Computed values

V_O with 2 added H near the a-Al$_{2}$O$_{3}$/a-SiO$_{2}$ interface, 1.2 Å into the a-Al$_{2}$O$_{3}$ from interface 1 by TASK (remark: one site in one model; a metastable level in HSE06; the defect moves or rebonds away from this site; a nearby site is lower; a lower state of another sort isn't counted; the same calculation in HSE06 missed its lab check) => (+1/0) charge transition level above the VBM of amorphous Al$_{2}$O$_{3}$ 1.38 eV